First-principles data

| Formula | Symmetry | Theory | Wavelength (dip in reflectance) [nm] | Reflectance (dip in reflectance) [%] |
|---|---|---|---|---|
| SrMg2Ag | Cmcm | r2SCAN | 640 | 57 |
| S₃SrY₂ | Immm | r2SCAN | 440 | 4 |
| BaGa₂GeZn | Imm2 | r2SCAN | 610 | 53 |
| Mg₃Sc | P4/mmm | r2SCAN | 540 | 54 |
| Tl-1201 (Ba₂CuO₅Tl) | - | r2SCAN | 520 | 10 |
| Ca₃Sn₇Zn₂ | P2/m | r2SCAN | 530 | 59 |
| CdMo₆S₈ | R3̄ | r2SCAN | 520 | 38 |
| La2AgAu3 | Fmmm | r2SCAN | 390 | 24 |
| Ba₂NiPd | R3m | r2SCAN+rVV10 | 510 | 42 |
| SrAlSi | P63/mmc | r2SCAN | 680 | 26 |
| Hf₄Rh₃Zn | I4/mmm | r2SCAN | 420 | 35 |
| Ag₂Ge₃Y₂ | Cmcm | r2SCAN | 530 | 48 |